a-HfO2 slab with 6.7 surface OH per nm², reaction OH* + toluidine → C7H8N* + H2O (toluidine = p-toluidine), supercell area 1.19 nm², p_gas = 10 Pa
functional: transition-state theory on rev-vdW-DF2//r2SCAN+rVV10
remark: this method missed its lab check on sticking probabilities; one patch of a glass that a learned potential made
lg(r_net / s⁻¹) per site, competing pathways excluded, T = 150 °C: -4.5
lg(r_net / s⁻¹) per site, competing pathways excluded, T = 250 °C: -3.1
lg(r_net / s⁻¹) per site, competing pathways excluded, T = 350 °C: -2.2
lg(r_net / s⁻¹) per site, competing pathways excluded, T = 450 °C: -1.6

clean TiN (100) facet, reaction RuO4 → RuO3* + O* at a full inhibitor layer of methanesulfonic acid (bound by MeSO3H → CH3SO3* + ½ H2; 5.6 per nm²), supercell area 1.78 nm², p_gas = 10 Pa
functional: transition-state theory on rev-vdW-DF2//r2SCAN+rVV10
remark: not checked against measurements; from a constrained structure, not a true saddle; its electronic state is in doubt; the adsorbed precursor is ionized, so this holds only at about one per cell; the final products' energy is unknown; with estimated vibrations
lg(r_net / s⁻¹) per site, competing pathways excluded, T = 150 °C: -47.4
lg(r_net / s⁻¹) per site, competing pathways excluded, T = 250 °C: -38.5
lg(r_net / s⁻¹) per site, competing pathways excluded, T = 350 °C: -32.4

bare tungsten(110), reaction C11H26NSi* → C8H17* + C3H9NSi* at a full inhibitor layer of (dimethylamino)dimethyl(octyl)silane (bound by SiMe2(nOct)(NMe2) → SiC11H26N* + CH3*; 1.3 per nm²), lateral cell area: 1.48 nm²
functional: transition-state theory on rev-vdW-DF2//r2SCAN+rVV10
remark: r2SCAN+rVV10 missed its lab check on layers' densities and losses; an unconfirmed saddle; faster ways of decomposing weren't searched; the product can fall back, so it assumes a further step that takes 1 s; the products may lie far above their lowest places; the saddle may be that of another motion; with estimated vibrations
lg(r_net / s⁻¹) per site, competing pathways excluded, T = 150 °C: 1.0
lg(r_net / s⁻¹) per site, competing pathways excluded, T = 250 °C: 0.8
lg(r_net / s⁻¹) per site, competing pathways excluded, T = 350 °C: 0.7
lg(r_net / s⁻¹) per site, competing pathways excluded, T = 450 °C: 0.6

a-SiO2 slab with 4.1 surface OH per nm², reaction Ru(tmm)(CO)3 → Ru(tmm)(CO)2* + CO (Ru(tmm)(CO)3 = tricarbonyl(trimethylenemethane)ruthenium) at a full inhibitor layer of (dimethylamino)dimethyl(octyl)silane (bound by SiMe2(nOct)(NMe2) + H* → SiC10H23* + C2H7N; 2.8 per nm²), supercell area 1.45 nm², p_gas = 10 Pa
functional: transition-state theory on rev-vdW-DF2//r2SCAN+rVV10
remark: not checked against measurements; from a constrained structure, not a true saddle; one patch of a glass that a learned potential made; the final products' energy is unknown; the slab has a lower form; with estimated vibrations
lg(r_net / s⁻¹) per site, competing pathways excluded, T = 150 °C: -46.8
lg(r_net / s⁻¹) per site, competing pathways excluded, T = 250 °C: -38.2
lg(r_net / s⁻¹) per site, competing pathways excluded, T = 350 °C: -32.3

(0001) surface of β-Si3N4 bearing 6.0 Si-H bonds and 6.0 NH groups per square nanometer, reaction Si-H* + HfCp(NMe2)3 → Si-Hf(C5H5)(NMe2)2* + HNMe2 (HfCp(NMe2)3 = (cyclopentadienyl)tris(dimethylamido)hafnium), supercell area 1.50 nm², p_gas = 10 Pa
functional: transition-state theory on rev-vdW-DF2//r2SCAN+rVV10
remark: this method missed its lab check on sticking probabilities; a lower path may exist; with estimated vibrations
lg(r_net / s⁻¹) per site, competing pathways excluded, T = 150 °C: -21.6
lg(r_net / s⁻¹) per site, competing pathways excluded, T = 250 °C: -18.5
lg(r_net / s⁻¹) per site, competing pathways excluded, T = 350 °C: -16.4
lg(r_net / s⁻¹) per site, competing pathways excluded, T = 450 °C: -14.9

bare Ru(0001), reaction C6H13S* → C6H13* + S* at a full inhibitor layer of hexanethiol (bound by HexSH → C6H13S* + ½ H2; 5.7 per nm²), 1.57 nm² cell
functional: transition-state theory on rev-vdW-DF2//r2SCAN+rVV10
remark: r2SCAN+rVV10 missed its lab check on layers' densities and losses; the loss may only thin the layer; the product can fall back, so it assumes a further step that takes 1 s; the products may lie far above their lowest places; with estimated vibrations
lg(r_net / s⁻¹) per site, competing pathways excluded, T = 150 °C: -3.7
lg(r_net / s⁻¹) per site, competing pathways excluded, T = 250 °C: -3.0
lg(r_net / s⁻¹) per site, competing pathways excluded, T = 350 °C: -2.6

bare copper(111), reaction Hf(MeCp)2Me2 → Hf(MeCp)2Me* + Me* (Hf(MeCp)2Me2 = dimethylbis(methylcyclopentadienyl)hafnium) at a full inhibitor layer of aniline (bound by aniline → C6H6N* + ½ H2; 5.4 per nm²), supercell area 1.48 nm², p_gas = 10 Pa
functional: transition-state theory on optB88-vdW//r2SCAN+rVV10
remark: not checked against measurements; a higher saddle may lie on the way; a surface atom is drawn up, over an unknown barrier; from a constrained structure, not a true saddle; the product can fall back, so it assumes a further step that takes 1 s; with estimated vibrations
lg(r_net / s⁻¹) per site, competing pathways excluded, T = 150 °C: -32.1
lg(r_net / s⁻¹) per site, competing pathways excluded, T = 250 °C: -28.6
lg(r_net / s⁻¹) per site, competing pathways excluded, T = 350 °C: -26.3

a-Al2O3 slab with 7.2 surface OH per nm², reaction [C6H6N]* + WOCl4 → Cl* + [C6H6N]WOCl3 at a full inhibitor layer of aniline (bound by aniline + OH* → C6H6N* + H2O; 4.5 per nm²), less one molecule per cell,, supercell area 1.11 nm², p_gas = 10 Pa
functional: transition-state theory on optB88-vdW//r2SCAN+rVV10
remark: not checked against measurements; from a constrained structure, not a true saddle; one patch of a glass that a learned potential made; the slab has a lower form; with estimated vibrations
lg(r_net / s⁻¹) per site, competing pathways excluded, T = 250 °C: -1.9
lg(r_net / s⁻¹) per site, competing pathways excluded, T = 400 °C: -1.6
lg(r_net / s⁻¹) per site, competing pathways excluded, T = 550 °C: -1.4

hydroxylated (-111) surface of monoclinic ZrO2, with 4.5 bridging OH groups per nm², reaction O-H* + Ru(C6H6)(chd) → O-Ru(C6H6)(chd·H)* (Ru(C6H6)(chd) = (benzene)(1,3-cyclohexadiene)ruthenium), supercell area 1.33 nm², p_gas = 10 Pa
functional: transition-state theory on ωB97M-V//r2SCAN+rVV10
remark: r2SCAN+rVV10 missed its lab check on sticking probabilities; a lower path may exist; the product can fall back, so it assumes a further step that takes 1 s; the saddle may be that of another motion; with estimated vibrations
lg(r_net / s⁻¹) per site, competing pathways excluded, T = 150 °C: -15.0
lg(r_net / s⁻¹) per site, competing pathways excluded, T = 250 °C: -15.0
lg(r_net / s⁻¹) per site, competing pathways excluded, T = 350 °C: -15.1
lg(r_net / s⁻¹) per site, competing pathways excluded, T = 450 °C: -15.1

bare Mo(110), reaction MoO2Cl2 → MoO2Cl* + Cl* at a full inhibitor layer of benzenethiol (bound by PhSH → C6H5S* + ½ H2; 2.0 per nm²), less one molecule per cell,, 1.54 nm² cell, gas at 10 Pa
functional: transition-state theory on optB88-vdW//r2SCAN+rVV10
remark: not checked against measurements; an upper limit; with estimated vibrations
lg(r_net / s⁻¹) per site, competing pathways excluded, T = 250 °C: 4.2
lg(r_net / s⁻¹) per site, competing pathways excluded, T = 400 °C: 4.2
lg(r_net / s⁻¹) per site, competing pathways excluded, T = 550 °C: 4.1